First-principles data

Compound  Case  Theory  Remark  Initial-state contribution to the Zn 1s binding energy shift from the average over Zn atoms in the defect-free film [eV]  Initial-state Zn 1s core-level binding energy shift relative to the same atom in the defect-free structure [eV]
amorphous InGaZnO₄ with a low mass density of 5.24 g cm⁻³  Zn atom (bonded to 5 O; 3.55 Å from the defect) at an O vacancy holding one H (charge +1; as H on metal; the missing O was bonded to 2 In and 1 Zn; nearest metals In at 2.0 Å, In at 2.1 Å, Zn at 2.2 Å, Zn at 3.1 Å and Ga at 3.2 Å)  r2SCAN  not checked against measurements; a learned potential made the glass; without the cell's charged background, about 0.2 eV higher per unit of positive charge; with the core hole its sign may differ  0.11  -0.03
amorphous 1:2:1 indium-gallium-zinc oxide  Zn atom (bonded to 4 O; 3.49 Å from the defect) at interstitial H (charge +1; as a hydroxyl; nearest metals Ga at 2.4 Å, Ga at 2.4 Å, Ga at 2.7 Å, Ga at 2.8 Å and Ga at 3.2 Å)  r2SCAN  not checked against measurements; a learned potential made the glass; includes a lasting rearrangement of the glass; without the cell's charged background, about 0.2 eV higher per unit of positive charge; with the core hole its sign may differ  0.24  -0.10
indium zinc oxide (amorphous, 1 In per 3 Zn)  Zn atom (bonded to 4 O; 2.54 Å from the defect) at interstitial H (charge -1; as a hydroxyl; nearest metals Zn at 2.3 Å, Zn at 2.4 Å, Zn at 2.5 Å, Zn at 2.7 Å and Zn at 2.9 Å)  r2SCAN  not checked against measurements; a learned potential made the glass; it may ionize in a larger cell; metals trap two of the electrons, and in HSE06 such forms are almost never as stable as charge +1; includes a lasting rearrangement of the glass; without the cell's charged background, about 0.2 eV higher per unit of positive charge; with the core hole its sign may differ  0.03  0.16
amorphous In-Ga-Zn oxide (In:Ga:Zn = 1:1:4)  Zn atom (bonded to 4 O; 2.97 Å from the defect) at interstitial H (charge -1; as H on metal; nearest metals Ga at 1.6 Å, Zn at 2.6 Å, Zn at 2.9 Å, Zn at 3.0 Å and Zn at 3.0 Å)  r2SCAN  not checked against measurements; a learned potential made the glass; usually not the lowest form at this charge; without the cell's charged background, about 0.2 eV higher per unit of positive charge; with the core hole its sign may differ  0.40  -0.08
amorphous 1:3:2 indium-gallium-zinc oxide  Zn atom (neighbours O at 1.84, 1.89 and 1.95 Å; nearest metal Ga at 2.91 Å; 2.4 Å from the defect) at an O vacancy (charge +2; the missing O was bonded to 1 Ga and 2 Zn; nearest metals Zn at 2.4 Å, Zn at 2.6 Å, Ga at 2.8 Å, Ga at 3.4 Å and Ga at 3.4 Å)  r2SCAN  not checked against measurements; a learned potential made the glass; without the cell's charged background, about 0.2 eV higher per unit of positive charge; with the core hole its sign may differ  0.59  0.70
indium zinc oxide (amorphous, 1 In per 1 Zn)  Zn atom (bonded to 4 O; 3.02 Å from the defect) at an O vacancy (charge 0; the missing O was bonded to 1 In and 3 Zn; nearest metals Zn at 1.4 Å, Zn at 1.8 Å, Zn at 1.9 Å, In at 2.3 Å and Zn at 3.0 Å)  r2SCAN  not checked against measurements; a learned potential made the glass; with the core hole its sign may differ  0.01  0.11
gallium zinc oxide (amorphous, 5 Ga per 1 Zn)  Zn atom (bonded to 4 O; 2.44 Å from the defect) at interstitial H (charge +1; as a hydroxyl; nearest metals Zn at 2.4 Å, Ga at 2.6 Å, Ga at 2.6 Å, Zn at 2.8 Å and Zn at 2.8 Å)  r2SCAN  not checked against measurements; a learned potential made the glass; without the cell's charged background, about 0.2 eV higher per unit of positive charge; with the core hole its sign may differ  0.25  0.55
indium zinc oxide (amorphous, 1 In per 5 Zn)  Zn atom (bonded to 4 O; 3.91 Å from the defect) at an O vacancy (charge +2; the missing O was bonded to 4 Zn; nearest metals Zn at 2.1 Å, Zn at 2.5 Å, Zn at 2.6 Å, Zn at 2.7 Å and Zn at 3.7 Å)  r2SCAN  not checked against measurements; a learned potential made the glass; includes a lasting rearrangement of the glass; without the cell's charged background, about 0.2 eV higher per unit of positive charge; with the core hole its sign may differ  -0.17  0.43
amorphous 1:1:2 indium-gallium-zinc oxide  Zn atom (bonded to 4 O; 3.19 Å from the defect) at interstitial H (charge -1; as H on metal; nearest metals Zn at 1.7 Å, In at 1.9 Å, Zn at 2.3 Å, Zn at 2.9 Å and Ga at 3.1 Å)  r2SCAN  not checked against measurements; a learned potential made the glass; usually not the lowest form at this charge; includes a lasting rearrangement of the glass; without the cell's charged background, about 0.2 eV higher per unit of positive charge; with the core hole its sign may differ  0.25  0.13
amorphous 4:2:3 indium-gallium-zinc oxide  Zn atom (bonded to 5 O; 2.67 Å from the defect) at interstitial H (charge -1; as a hydroxyl; nearest metals Zn at 2.3 Å, Zn at 2.5 Å, Zn at 2.7 Å, In at 2.7 Å and In at 2.8 Å)  r2SCAN  not checked against measurements; a learned potential made the glass; it may ionize in a larger cell; metals trap two of the electrons, and in HSE06 such forms are almost never as stable as charge +1; without the cell's charged background, about 0.2 eV higher per unit of positive charge; with the core hole its sign may differ  -0.08  0.18
gallium zinc oxide (amorphous, 1 Ga per 5 Zn)  Zn atom (neighbours O at 1.92, 1.95, 1.95 and 2.18 Å; nearest metal Zn at 2.84 Å; 3.42 Å from the defect) at an O vacancy (charge +2; the missing O was bonded to 4 Zn; nearest metals Zn at 2.3 Å, Zn at 2.7 Å, Zn at 2.8 Å, Zn at 3.4 Å and Zn at 3.7 Å)  r2SCAN  not checked against measurements; a learned potential made the glass; without the cell's charged background, about 0.2 eV higher per unit of positive charge; with the core hole its sign may differ  -0.12  -1.24
amorphous 3:1:1 indium-gallium-zinc oxide  Zn atom (bonded to 4 O; to 5 O without the defect; 2.58 Å from the defect) at an O vacancy holding one H (charge +1; as H on metal; the missing O was bonded to 2 In and 2 Zn; nearest metals Zn at 1.8 Å, In at 2.2 Å, Zn at 2.6 Å, In at 3.1 Å and Ga at 3.1 Å)  r2SCAN  not checked against measurements; a learned potential made the glass; without the cell's charged background, about 0.2 eV higher per unit of positive charge; with the core hole its sign may differ  0.04  0.14
amorphous 2:2:1 indium-gallium-zinc oxide  Zn atom (neighbours O at 1.92, 1.93 and 2.05 Å; H at 1.64 Å; nearest metal In at 3.03 Å; 1.64 Å from the defect) at interstitial H (charge -1; as H on metal; nearest metals Zn at 1.6 Å, In at 1.9 Å, In at 3.0 Å, Zn at 3.3 Å and Zn at 3.3 Å)  r2SCAN  not checked against measurements; a learned potential made the glass; usually not the lowest form at this charge; includes a lasting rearrangement of the glass; without the cell's charged background, about 0.2 eV higher per unit of positive charge; with the core hole its sign may differ  0.23  0.61
amorphous In-Ga-Zn oxide (In:Ga:Zn = 5:1:6)  Zn atom (bonded to 4 O; 3.74 Å from the defect) at an O vacancy (charge 0; the missing O was bonded to 1 In, 1 Ga and 1 Zn; nearest metals Ga at 1.5 Å, Zn at 1.7 Å, In at 2.4 Å, Zn at 3.2 Å and In at 3.7 Å)  r2SCAN  not checked against measurements; a learned potential made the glass; with the core hole its sign may differ  0.04  -0.09
gallium zinc oxide (amorphous, 1 Ga per 2 Zn)  Zn atom (bonded to 4 O; 2.21 Å from the defect) at an O vacancy (charge +2; the missing O was bonded to 4 Zn; nearest metals Zn at 2.2 Å, Zn at 2.6 Å, Zn at 3.0 Å, Ga at 3.1 Å and Zn at 3.2 Å)  r2SCAN  not checked against measurements; a learned potential made the glass; without the cell's charged background, about 0.2 eV higher per unit of positive charge; with the core hole its sign may differ  0.42  0.32
amorphous 2:1:2 indium-gallium-zinc oxide  Zn atom (bonded to 3 O and 1 H; to 4 O without the defect; 1.66 Å from the defect) at an O vacancy holding one H (charge -1; as H on metal; the missing O was bonded to 1 In, 1 Ga and 1 Zn; nearest metals Ga at 1.8 Å, Zn at 2.0 Å, In at 2.5 Å, Zn at 3.0 Å and Zn at 3.3 Å)  r2SCAN  not checked against measurements; a learned potential made the glass; it may ionize in a larger cell; metals trap two of the electrons, and in HSE06 such forms are almost never as stable as charge +1; includes a lasting rearrangement of the glass; without the cell's charged background, about 0.2 eV higher per unit of positive charge; with the core hole its sign may differ  0.96  1.00
amorphous Ga-Zn oxide (Ga:Zn = 1:1)  Zn atom (bonded to 3 O; to 4 O without the defect; 2.62 Å from the defect) at an O vacancy (charge +2; the missing O was bonded to 2 Ga and 2 Zn; nearest metals Ga at 2.5 Å, Zn at 2.6 Å, Zn at 3.0 Å, Ga at 3.1 Å and Zn at 3.1 Å)  r2SCAN  not checked against measurements; a learned potential made the glass; without the cell's charged background, about 0.2 eV higher per unit of positive charge; with the core hole its sign may differ  1.10  0.71
amorphous In-Zn oxide (In:Zn = 1:2)  Zn atom (bonded to 4 O; 2.44 Å from the defect) at an O vacancy holding two H (charge +2; as one H on metal and a hydroxyl; the missing O was bonded to 2 In and 2 Zn; nearest metals Zn at 2.0 Å, In at 2.1 Å, In at 2.6 Å, Zn at 3.0 Å and Zn at 3.0 Å)  r2SCAN  not checked against measurements; a learned potential made the glass; without the cell's charged background, about 0.2 eV higher per unit of positive charge; with the core hole its sign may differ  0.58  0.12
amorphous 2:1:1 indium-gallium-zinc oxide  Zn atom (neighbours O at 1.86, 1.87 and 1.89 Å; nearest metal Zn at 3.18 Å; 2.5 Å from the defect) at interstitial H (charge +1; as a hydroxyl; nearest metals Zn at 2.5 Å, In at 2.6 Å, In at 2.7 Å, In at 2.9 Å and In at 3.2 Å)  r2SCAN  not checked against measurements; a learned potential made the glass; without the cell's charged background, about 0.2 eV higher per unit of positive charge; with the core hole its sign may differ  0.18  0.64
amorphous In-Ga-Zn oxide (In:Ga:Zn = 5:1:3)  Zn atom (bonded to 4 O; 3.90 Å from the defect) at an O vacancy holding one H (charge +1; as H on metal; the missing O was bonded to 3 In and 1 Zn; nearest metals In at 2.0 Å, In at 2.2 Å, Zn at 2.2 Å, In at 2.7 Å and In at 3.5 Å)  r2SCAN  not checked against measurements; a learned potential made the glass; without the cell's charged background, about 0.2 eV higher per unit of positive charge; with the core hole its sign may differ  0.19  -0.01
amorphous 3:1:2 indium-gallium-zinc oxide  Zn atom (bonded to 4 O; 3.95 Å from the defect) at interstitial H (charge -1; as a hydroxyl; nearest metals Zn at 2.5 Å, Ga at 2.9 Å, In at 2.9 Å, Ga at 2.9 Å and In at 3.0 Å)  r2SCAN  not checked against measurements; a learned potential made the glass; it may ionize in a larger cell; metals trap two of the electrons, and in HSE06 such forms are almost never as stable as charge +1; without the cell's charged background, about 0.2 eV higher per unit of positive charge; with the core hole its sign may differ  0.04  0.31